DFT results

Crystal; Case; Functional; Remark; Result
monoclinic HfO2; Re_Hf, spin-polarized, total moment 0 μB at charge state -3 and 1 μB at charge state -4, not the lowest-energy structure but a metastable one at charge state -3; HSE06 + one-dimensional multiphonon theory; "one charge is never the lowest (negative U); a lower electronic state was found; the repulsion is overstated; such values missed their lab check badly, and real capture can be far faster"; "electron capture cross-section σn at 300 K via direct multiphonon emission, defect charge q = -3 before capture 1.7e-21 cm²; electron capture cross-section σn at 150 K via direct multiphonon emission, defect charge q = -3 before capture 2.5e-23 cm²; electron capture cross-section σn at 450 K via direct multiphonon emission, defect charge q = -3 before capture 1.3e-20 cm²; electron trapping coefficient at 300 K via direct multiphonon emission, trap charge state -3 prior to capture 1.6e-14 cm³/s; Eσ for electron capture near 300 K, initial charge state q = -3 0.14 eV"
4H-SiC; V_Si-V_Si associate, both defect sites at hexagonal (h) Si positions, net magnetization 6 μB in charge state -2 and 5 μB in charge state -3, with charge state -2 in a metastable structure; r2SCAN + one-dimensional multiphonon theory with HSE06 coupling; "the same atoms are lower as another defect; the spin is unsure; the pair isn't bound at some charges; other routes probably dominate; such values missed their lab check badly, and real capture can be far faster"; electron capture cross-section σn at 300 K via direct multiphonon emission, defect charge q = -2 before capture 1.6e-23 cm²